Task: estimate the DFT (PBEsol) result for the (010) surface of GeHfO4 (space group P21/m) (5.8 Å film).
Answer: E_surf 0.33 J/m²